Simulation summary

crystal  space group  case  theory  remark  result
Al4PAs3  R3m  +2% biaxial strain in the (0001) plane  MS-PBEl  -  cell volume per atom 23 Å^3/atom
Cs6Au4BrCl  No. 139  -  GW (G0W0 from r2SCAN)  -  calculated minimum vertical band gap 3.343 eV
TaZn2Si  No. 123  -  optB88-vdW  -  DOS near EF (about ±0.2 eV) 0.493 states/eV per atom; mean carrier speed at the Fermi energy 5.690 10⁵ m/s
Mo3In  No. 123  fixed Ta3In cell  SOGGA  -  DOS near EF (about ±0.2 eV) 0.712 states/eV per atom; mean carrier speed at the Fermi energy 3.087 10⁵ m/s
Zr4GaSnN2  No. 187  -  PBEsol  -  stiffness matrix element C33 257.6 GPa; stiffness matrix element C44 103.9 GPa; VRH Poisson's ratio 0.262; vL (polycrystal) 6.073 km s⁻¹; transverse wave speed cT in a polycrystalline solid 3.446 km s⁻¹; elastic-constant Debye temperature TD 450.0 K
Mg2PdH4  I4/mmm  -  LDA  -  cell volume per atom 9 Å^3/atom
SrGe2Cl6  No. 12  -  SOGGA  doubtful: it includes the strain energy of another functional's geometry  formation energy per atom -1.3 eV atom⁻¹
Mg4Te3Se  No. 215  -  r2SCAN  -  K0 41 GPa
LiYRhSb  No. 216  -  PBEsol  -  K0 107 GPa
Ta5Ru  No. 12  +1.5% [010] uniaxial strain  r2SCAN  -  calculated E_gap 0.0 eV
SrMg5Te6  No. 12  -  PBEsol  -  wavenumber of the lowest-lying optical phonon at the Brillouin zone centre (negative if imaginary) 55.24 1/cm; mean high-frequency relative permittivity 8.602; directionally averaged long-wavelength refractive index 2.933
CsRbThPbS4  No. 10  -  PBEsol  -  cell volume per atom 30 Å^3/atom
W3Ge2Si4  C222  -  SevenNet-l3i5 (machine-learned potential)  without LO-TO splitting  highest optical phonon frequency at Γ 380 1/cm
MgCdZn2Te4  No. 38  -  MACE-MPA-0 (machine-learned potential)  -  cell volume per atom 33 Å^3/atom
Fe2CoPt2Ni  No. 99  -  PBEsol+SOC  -  DOS near EF (about ±0.2 eV) 1.073 states/eV per atom; maximum local spin moment 2.852 Bohr magnetons; magnitude of the largest atomic orbital magnetic moment 0.087 Bohr magnetons
KLiO  P4/nmm  -  TASK  -  conduction-band effective mass 0.96 m_0